Computed values

According to HSE06, copper on the zinc site neighboring sodium on the zinc site (Cu_Zn–Na_Zn) in ZnO (charge 0, spin 1, about Cs symmetry) has a spin population summed over all Cu atoms of 1.00 electrons, a spin population summed over all Na atoms of 0.00 electrons, a spin population summed over all O atoms of 0.96 electrons and a spin population summed over all Zn atoms of 0.03 electrons.